Calculated properties

In3GaSe3S (space group P3m1), I substituting for Se (site 2 of 3), 1 in 12; r²SCAN+D3(BJ) (remark: doubtful: the moment doesn't fit the electron count, so bands are partly filled on this k-mesh); total spin moment ms of the cell 0.778 μB; largest atomic spin magnetic moment 0.062 μB
tetragonal sodium hydride (space group I4/mmm), barium at the sodium position, (001)-oriented, in-plane biaxial strain of +1%, 1 of 16 sites doped; DFT-PBE (remark: doubtful); total spin moment ms of the cell 1 μB
trigonal tin carbide (space group P3m1), gallium at the tin position (site 1 of 5), 1/15 substitution; DFT-PBEsol (remark: doubtful); total spin moment ms of the cell 0.116 μB; largest atomic spin magnetic moment 0.014 μB
beta-Ge3N4 (space group P63/m), neutral N vacancy (site 1 of 2), 28-atom cell; rSCAN (remark: doubtful); total spin moment ms of the cell 0.408 μB; largest atomic spin magnetic moment 0.057 μB
Ge3Si3N8 (space group Imm2), Al substituting for Si (6-fold site), 1 in 6; PBEsol0 (remark: doubtful); total spin moment ms of the cell 0.500 μB; largest atomic spin magnetic moment 0.082 μB
orthorhombic HfO5W (space group Pmma), neutral antisite tungsten on the hafnium sublattice, supercell size: 28 atoms; vdW-DF2 (remark: doubtful: the moment doesn't fit the electron count, so bands are partly filled on this k-mesh); total spin moment ms of the cell 0.909 μB; largest atomic spin magnetic moment 0.240 μB
hexagonal GaInSeTe (space group P-6m2), mercury at the indium position, 1/8 substitution; PBE+D3(BJ) (remark: doubtful); total spin moment ms of the cell 0.306 μB; largest atomic spin magnetic moment 0.029 μB
tetragonal MgO2Zn (space group P-4m2), gold at the magnesium position, 25% Au substitution; WC (remark: doubtful: the moment doesn't fit the electron count, so bands are partly filled on this k-mesh); total spin moment ms of the cell 0.783 μB; largest atomic spin magnetic moment 0.273 μB
monoclinic lead tungstate (space group C2/c), neutral antisite tungsten on the lead sublattice, supercell size: 24 atoms; DFT-PBEsol; total spin moment ms of the cell 2 μB; largest atomic spin magnetic moment 1.302 μB
IPZr, neutral antisite zirconium on the iodine sublattice in a sheet, supercell size: 36 atoms; DFT-PBEsol; total spin moment ms of the cell 1 μB; largest atomic spin magnetic moment 0.269 μB
Ge5SiN8 (space group Pm), In substituting for Ge (site 3 of 5), 20% In; DFT-PBEsol (remark: doubtful); total spin moment ms of the cell 0.304 μB; largest atomic spin magnetic moment 0.040 μB
Al4SbAs3 (space group P-43m), neutral Al-on-As antisite, 32-atom cell; DFT-PBE (remark: doubtful: the moment doesn't fit the electron count, so bands are partly filled on this k-mesh); total spin moment ms of the cell 1.555 μB; largest atomic spin magnetic moment 0.110 μB
GaAl2N3 (space group P3m1), neutral N vacancy (next to 4 Al), 24-atom cell; DFT-PBE (remark: doubtful: the moment doesn't fit the electron count, so bands are partly filled on this k-mesh); total spin moment ms of the cell 0.532 μB; largest atomic spin magnetic moment 0.013 μB
rhombohedral BrCl4Na4Tl (space group R-3m), neutral chlorine monovacancy (next to 6 Na), supercell size: 30 atoms; DFT-PBEsol (remark: doubtful: the moment doesn't fit the electron count, so bands are partly filled on this k-mesh); total spin moment ms of the cell 0.556 μB; largest atomic spin magnetic moment 0.039 μB
rhombohedral C8GeSi7 (space group R3m), nitrogen at the carbon position (site 2 of 8), 4.17% N substitution; r²SCAN+D3(BJ) (remark: doubtful); total spin moment ms of the cell 0.365 μB; largest atomic spin magnetic moment 0.020 μB
MgCdS2 (space group P3m1), As substituting for S (next to 3 Cd and 1 Mg), 1 in 18; PBE+D3(BJ); total spin moment ms of the cell 0.998 μB; largest atomic spin magnetic moment 0.244 μB
monoclinic Ge2N8Si3Sn (space group C2), gallium at the silicon position (site 2 of 2), 1/6 substitution; mBJ; total spin moment ms of the cell 1 μB; largest atomic spin magnetic moment 0.563 μB
rhombohedral Li2NbO6Ta (space group R3), zirconium at the tantalum position, 1/4 substitution; DFT-PBEsol; total spin moment ms of the cell 0.999 μB; largest atomic spin magnetic moment 0.082 μB
Ba3Zr2O7 (space group I4/mmm), neutral H interstitial, 24-atom cell; DFT-PBEsol (remark: doubtful: the moment doesn't fit the electron count, so bands are partly filled on this k-mesh); total spin moment ms of the cell 0.554 μB; largest atomic spin magnetic moment 0.029 μB
monoclinic NbO8TaY2 (space group C2), neutral native niobium interstitial, supercell size: 24 atoms; mBJ; total spin moment ms of the cell 1 μB; largest atomic spin magnetic moment 0.366 μB
orthorhombic BST50 (space group Amm2), nitrogen at the oxygen position (site 3 of 3), 16.7% N substitution; DFT-PBEsol; total spin moment ms of the cell 1 μB; largest atomic spin magnetic moment 0.467 μB
rhombohedral AlInS3 (space group R32), germanium at the indium position, 1/6 substitution; DFT-PBE (remark: doubtful); total spin moment ms of the cell 0.247 μB; largest atomic spin magnetic moment 0.046 μB
bixbyite indium oxide, neutral indium monovacancy (site 1 of 2), supercell size: 40 atoms; DFT-r2SCAN; total spin moment ms of the cell 3 μB; largest atomic spin magnetic moment 0.479 μB
monoclinic Cl2NbS2 (space group C2/m), neutral niobium monovacancy, supercell size: 30 atoms; PBE+D3(BJ) (remark: doubtful); total spin moment ms of the cell 1 μB
monoclinic CO6Si2 (space group C2), antimony at the silicon position, 25% Sb substitution; DFT-PBE; total spin moment ms of the cell 1 μB; largest atomic spin magnetic moment 0.205 μB
stannite-type Cu2HgSe4Sn, manganese at the copper position, 25% Mn substitution; DFT-r2SCAN (remark: doubtful: the moment doesn't fit the electron count, so bands are partly filled on this k-mesh); total spin moment ms of the cell 4.433 μB; largest atomic spin magnetic moment 4.226 μB
monoclinic C2HfSi (space group Cm), niobium at the hafnium position (site 1 of 2), -1.5% biaxial strain in the (11-20) plane (indexed on the ordered cell), 1 in 8; DFT-r2SCAN; total spin moment ms of the cell 1 μB; largest atomic spin magnetic moment 0.095 μB
GeSb2Se4, neutral selenium monovacancy (site 3 of 4) in a sheet, supercell size: 28 atoms; vdW-DF-C09; total spin moment ms of the cell 0.068 μB; largest atomic spin magnetic moment 0.020 μB
WMoSe2S2 (space group P-6m2), neutral W-on-Se antisite, 24-atom cell; rev-vdW-DF2; total spin moment ms of the cell 1.998 μB; largest atomic spin magnetic moment 1.119 μB
rhombohedral Al4AsP2Sb (space group R3m), silicon at the antimony position, 1/4 substitution; DFT (LDA) (remark: doubtful: the moment doesn't fit the electron count, so bands are partly filled on this k-mesh); total spin moment ms of the cell 0.555 μB; largest atomic spin magnetic moment 0.129 μB
rhombohedral GeN4Si2 (space group R3m), neutral silicon monovacancy (4-fold site), supercell size: 28 atoms; DFT-PBE (remark: doubtful); total spin moment ms of the cell 0.228 μB; largest atomic spin magnetic moment 0.050 μB
2H-SnS2 (space group P-3m1), Sb substituting for Sn, under -2.4% of biaxial strain in the (0001) plane, 1 in 9; vdW-DF-C09 (remark: doubtful); total spin moment ms of the cell 0.007 μB; largest atomic spin magnetic moment 0.001 μB